According to DFT-LDA, a neutral V-on-Mn antisite in TiV2Mn (Immm) (36-atom cell) has an electronic DOS in a window of about ±0.4 eV centered on the Fermi energy of 1.101 states/eV per atom. According to DFT (r2SCAN), a Zn dopant on a Ga site (Zn_Ga) in BaMg₂Ag₂Ga₂ (R3̄m) (1-in-8 replacement) has an electronic DOS in a window of about ±0.4 eV centered on the Fermi energy of 0.494 states/eV per atom. At the DFT (r2SCAN) level, a neutral Au-on-Cu antisite in Au6Cu2Ga (C2/m) (36-atom cell) shows an average outward movement of the atoms coordinating the defect site of 0.060 Å and a displacement d_max of the most displaced host atom of 0.227 Å. At the DFT (r2SCAN) level, Ag₃SiTe₄ (I4̄2m) shows an a-axis lattice constant of 6.255 Å, a lattice constant c of 12.49 Å, a volumetric mass density of 5.860 g cm⁻³, a mean NN distance of 2.624 Å and a minimum nearest-neighbour distance of 2.538 Å.